Calculated properties

1. (10-10)-oriented hexagonal GaP surface, 10.1 Å film: DFT-PBE VBM depth below vacuum 5.25 eV [experimental value: GaP (F-43m): ionisation energy = 6 eV (approximate)]